First-principles data

## AuNiTi (I4mm)
r²SCAN results
absorption of a small sphere in water (400 to 700 nm): 7.2 μm²/μm³
absorption of a small sphere in water (700 to 1350 nm): 3.9 μm²/μm³

## LaCoAsN (P4/nmm)
r²SCAN results
electrons per atom (filled shells, As 4s): 1.4
band centre from the Fermi level (filled shells, As 4s): -11.89 eV
electrons per atom (filled shells, As 4p): 3.2
band centre from the Fermi level (filled shells, As 4p): -4.85 eV
electrons per atom (filled shells, N 2p): 3.9
band centre from the Fermi level (filled shells, N 2p): -3.61 eV

## Na2CaPaS4 (P2/m)
r²SCAN results
mean Bader charge (Na): 0.87 e
mean Bader charge (Ca): 1.52 e
mean Bader charge (Pa): 2.23 e
mean Bader charge (S): -1.37 e

## PdSr2As3 (Fmmm)
r2SCAN+rVV10 results
permittivity at 633 nm (ε1): 9.6
permittivity at 633 nm (ε2): 11

## RuMnScSi2 (I-4m2)
r²SCAN results
colour CIELAB (L*): 77
colour CIELAB (a*): 2
colour CIELAB (b*): 2
colour CIELAB (C*): 3

## Ag5PSe6 (C2/m)
r²SCAN results
states at the Fermi level per eV per atom of its element (Ag 4d): 0.19
states at the Fermi level per eV per atom of its element (P 3p): 0.070
states at the Fermi level per eV per atom of its element (Se 4p): 0.61

## Sn7Fe2Ca3 (Cmmm)
r²SCAN results
mean Bader basin volume (Ca): 15.3 Å³
mean Bader basin volume (Fe): 17.3 Å³
mean Bader basin volume (Sn): 31.5 Å³

## IrAsS (Pca2_1)
r²SCAN results
bulk over shear modulus: 1.49
longitudinal sound speed: 5.84 km/s
transverse sound speed: 3.48 km/s
mean sound speed: 3.85 km/s
Debye temperature: 452 K
minimum lattice thermal conductivity: 1.1 W/(m K)

## PaCuBaSe4 (P2_1/m)
r2SCAN+rVV10 results
energy above hull: 10 meV/atom
cohesive energy: 4.94 eV/atom
density: 6.92 g/cm³
formation energy with spin-orbit coupling: -1.520 eV/atom

## Al3Fe2 (I4/mmm)
r²SCAN results
reflectance (450 nm): 40 %
reflectance (550 nm): 44 %
reflectance (633 nm): 45 %
reflectance (650 nm): 45 %

## orthorhombic CuGeO3
r2SCAN+rVV10 results
quadrupole coupling size (Ge): 17.4 MHz
highest NQR line (Ge): 2.89 MHz

## CaLuNi2Al4 (Amm2)
r²SCAN results
nearest neighbours (Ni–Al): 2.43 Å
nearest neighbours (Ca–Ni): 2.75 Å
nearest neighbours (Lu–Ni): 2.76 Å